DFT results

We ran PBEsol ΔSCF on r2SCAN+rVV10 geometries on a C atom (bonded to 3 H and N; C-N 1.42 Å; one of 2 alike) of intact adsorbed HfCp(NMe2)3 on O-precovered Ru(0001) (0.25 ML, hcp sites, 2×2) (0.99 nm⁻² coverage) (remark: not checked against measurements) and found that its EB(C 1s) + Φ(adsorbate-free surface) − EB(C 1s, C bonded to 3 H and N in gas-phase HfCp(NMe2)3) is -0.47 eV.